Simulation summary

RPBE//r2SCAN+rVV10 predicts that the removal of one surface atom as NiCl2(g) on initially bare NiO(100), after replacing 0.7 O per nm² by 2 Cl each (1.38 nm² cell) (remark: not checked against measurements; an upper bound) has an energy cost of removal at the easiest site found, with any ligands abstracted from the surface of 1.85 eV.
DFT (r2SCAN) gives a substitutional Ir impurity at the Zr site (Ir_Zr) in m-ZrO2 (q = -1) an average Bader charge of 2 Zr atoms 3.4 Å from the defect center of 2.66 e, a Q_O (Bader, single atom at r = 3.4 Å from the defect centre) of -1.30 e, a Q_Zr (Bader, single atom at r = 3.6 Å from the defect centre) of 2.67 e, a Q_Zr (Bader, single atom at r = 3.7 Å from the defect centre) of 2.65 e, a Q_O (Bader, single atom at r = 3.7 Å from the defect centre) of -1.30 e and a Q_Zr (Bader, single atom at r = 3.8 Å from the defect centre) of 2.65 e.